DFT results

Lu2Zr2Ag (I4/mmm) | PBEsol | minimum optical phonon frequency ω$_{min}$ at the Γ point (imaginary modes negative) 59.42 cm-1
TiSi$_{4}$C$_{5}$ (Imm2) | r2SCAN | D$_{calc}$ 3.364 g/cc | average nearest-neighbor distance ⟨d$_{NN}$⟩ 1.897 angstrom | lattice parameter a 3.116 angstrom | b-axis lattice constant 15.78 angstrom | c 4.423 angstrom | ⟨d$_{NN}$⟩ (Ti site, 4-fold coordination) 2.024 angstrom
Zr2Ta2CN (P2/m) | r2SCAN+D3(BJ) | incompressibility 200 GPa
NbMo$_{5}$ (Cmmm) | r2SCAN+rVV10 | density of states within about 0.2 eV of the Fermi energy 0.497 states/eV per atom
MoSi2-type AlAu$_{2}$ (I4/mmm) | PBEsol | minimum optical phonon frequency ω$_{min}$ at the Γ point (imaginary modes negative) 91.96 cm-1
β-zirconium monosilicide (Cmcm), +3% (010) biaxial strain | LAK (remark: doubtful) | mean carrier speed at the Fermi energy 4.086 10⁵ m/s
ordered Mg$_{0.75}$Cd$_{0.25}$O (C2/m) | PBEsol | minimum optical phonon frequency ω$_{min}$ at the Γ point (imaginary modes negative) 140.1 cm-1 | average high-frequency dielectric constant 3.870 | mean long-wavelength refractive index 1.967
RhAl3 (Pmmn) | HSE06 (remark: doubtful: it includes the strain energy of another functional's geometry) | ΔE (vs. P63/mmc phase) 93.33 meV atom⁻¹